Computed values

With HISS, we obtain for (V_N + H) near the interface of polar-oriented GaN with overlying Si3N4 (6.0 Å into the GaN from interface 2, the N face, (000-1), of GaN against Si3N4) (remark: one site in one model; shallow levels aren't counted; the passivant doesn't stay bonded at the defect) an equilibrium charge state with EF = E_VBM of GaN of 2 e and a stable charge q at the GaN conduction-band edge Fermi level position of 0.00 e.
With r2SCAN, we obtain for a Ga vacancy near the interface of pseudomorphic Al0.5Ga0.5N on GaN(0001) (4.1 Å into the Al0.5Ga0.5N from interface 1, the Ga face, (0001), of GaN against Al0.5Ga0.5N, at a site bonded to 4 N) (remark: one site in one model; shallow levels aren't counted) an equilibrium charge state with EF = E_VBM of GaN of 0.00 e and a stable charge q at the GaN conduction-band edge Fermi level position of -3 e.
Calculations on a Ga vacancy near the interface of SiO2 on the polar faces of GaN (3.3 Å into the GaN from interface 1, the Ga face, (0001), of GaN against SiO2) with HISS (remark: one site in one model; shallow levels aren't counted; the defect moves or rebonds away from this site; a broken-symmetry spin state) yield an equilibrium charge state with EF = E_VBM of GaN of 4 e and a stable charge q at the GaN conduction-band edge Fermi level position of -3 e.
With r2SCAN, we obtain for an O vacancy near the interface of Al2SiO5 on GaN(0001) (2.5 Å into the amorphous Al2SiO5 from interface 2, the N face, (000-1), of GaN against Al2SiO5, at a site bonded to 1 Al + 1 Si) (remark: one site in one model; shallow levels aren't counted; a nearby site is lower; a lower state of another sort isn't counted; a lower structure may be missing) an equilibrium charge state with EF = E_VBM of GaN of 2 e and a stable charge q at the GaN conduction-band edge Fermi level position of 0.00 e.